DFT results

[GGA-PBEsol] InAg (C2/m, monoclinic), +3% biaxial strain in the (001) plane: lowest optical phonon at the zone centre (negative if imaginary) = 70.21 cm⁻¹
[LDA] YSiGeNbO8 (I-4m2, tetragonal): hole mass (harmonic mean over directions) = 2.833 m_e, shear modulus (Hill average) = 92.50 GPa, Young's modulus (Hill average) = 243.1 GPa, elastic constant C11 = 397.5 GPa, elastic constant C12 = 76.92 GPa
[PET-MAD-S 1.6 (machine-learned potential)] InGa2N3 (P-3m1, trigonal): bulk modulus = 224 GPa
[LDA] Sn2Mn (I4/mcm, tetragonal): net magnetic moment = 0.7 μB/atom